Simulation summary

rutile SnO2 in P42/mnm, (110) surface, 10.1 Å film by LDA -> calculated band gap 0.58 eV; vs observed: bulk SnO2 (rutile, P42/mnm): band gap = 3.7 eV
TiO2 in P3221 by HSE06 -> calculated band gap 5.06 eV; vs observed: TiO2 (phase not stated): band gap = 3.0 eV (bulk)